First-principles data

| formula | space group | case | functional | remark | result |
|---|---|---|---|---|---|
| AgCuSb | P4/nmm, No. 129 | silicon incorporated on the antimony sublattice (Si_Sb), 1 out of 8 | DFT-LDA | - | density of states within about 0.4 eV of the Fermi level 0.320 states/eV per atom |
| RbSr2TaO5(100) slab | Immm, No. 71 | film thickness 8.0 Å | HSE06 hybrid DFT | - | computed band gap 3.55 eV |
| Nb4W2Si3Ge | Amm2 | - | HSE06 hybrid DFT | - | computed band gap 0.00 eV |
| Li2WF6 | P-31m | neutral F vacancy, 27-atom cell | r2SCAN meta-GGA | - | mean outward shift of the defect site's first shell of neighbours 0.124 Å; largest shift of a host atom 0.520 Å |
| BaYPt2(110) slab | P4/mmm, No. 123 | film thickness 10.1 Å | HSE12 | - | computed band gap 0.00 eV |
| Ti3MoC4 | R-3m, No. 166 | neutral molybdenum vacancy (V_Mo), relative to the pure elements, supercell of 32 atoms | DFT (PBEsol) | - | formation energy 5.17 eV |
| ordered Sn0.25Ge0.75Se2 | C2, No. 5 | - | HSE06 hybrid DFT | - | formation energy -0.33 eV/atom |
| MgZn2WN4 | I-42m, No. 121 | - | r2SCAN+rVV10+SOC | doubtful: it includes the strain energy of another functional's geometry | formation energy -0.65 eV/atom |
| HfTiNiSi3 | Amm2 | (010) surface, 3.7 Å film | mBEEF | - | density of states within about 0.2 eV of the Fermi level 0.435 states/eV per atom; spin polarisation near the Fermi level 23.81 %; largest spin moment on one atom 1.240 μB |
| AgZn3GaS5 | P1, No. 1 | copper incorporated on the zinc sublattice (Cu_Zn) (site 1 of 6), 1 out of 12 | r2SCAN meta-GGA | - | lattice constant a 6.338 Å; lattice constant b 6.665 Å; lattice constant c 10.15 Å; mean distance from the doped site to its 4 nearest neighbours 2.296 Å; change in volume per atom -0.644 % |
| In2AlTe4 | I-42m, No. 121 | - | HSE06 hybrid DFT | doubtful: it includes the strain energy of another functional's geometry | formation energy -0.39 eV/atom |
| Ba5Bi2OSe | P4/mmm | Sb substituting for Se, 1 in 4 | AM05 | doubtful: it includes the strain energy of another functional's geometry | substitution energy 2.13 eV |
| TiSn2Pt2Se10 | C2/m, No. 12 | 2D sheet, 1 ML | r2SCAN+D3(BJ) | - | computed smallest direct gap 0.712 eV |
| Ga8Te2Se5S | P1 | Cl substituting for Te (site 2 of 2), 1 in 4 | r2SCAN+D3(BJ) | - | lattice constant a 3.792 Å; lattice constant b 6.590 Å; lattice constant c 16.67 Å; mean distance from the doped site to its 3 nearest neighbours 2.543 Å; change in volume per atom -1.200 % |
| Fe4Ni5 | - | (100) slab, parent-cubic {110} orientation, thickness of about 11 Å, with replacement of the outermost iron by ruthenium | HSE06 hybrid DFT | - | density of states within about 0.2 eV of the Fermi level 0.287 states/eV per atom; spin polarisation near the Fermi level -16.95 %; largest spin moment on one atom 3.348 μB |
| CeZnPO | R-3m, No. 166 | neutral phosphorus vacancy (V_P), 32-atom supercell | DFT (PBEsol) | - | mean outward shift of the defect site's first shell of neighbours -0.196 Å; largest shift of a host atom 0.238 Å |